DFT results

Formula	Symmetry	System	Theory	min. optical phonon freq. at Γ (imag. as negative) [1/cm]
ScInAlN3	#156	-	PET-OMAD-S (machine-learned potential)	132.8
In3PAs2	Imm2	-	PET-OMat-S (machine-learned potential)	53.81
titanium orthosilicate (TiSiO4)	#82	-	rigid-ion Morse (force field)	80.70
GeSi2	#119	-2% uniaxial strain along [001]	Tersoff (force field)	148.2
trigonal Te	P3121	at 1.5 GPa	r2SCAN+rVV10	88.02
CoAgAl2	#123	-	SevenNet-l3i5 (machine-learned potential)	55.59
Cu2SnGeO6	#146	-	MACE-MPA-0 (machine-learned potential)	109.9
tantalum ditelluride (TaTe2)	-	two-dimensional (2D) nanosheet	PBE	105.1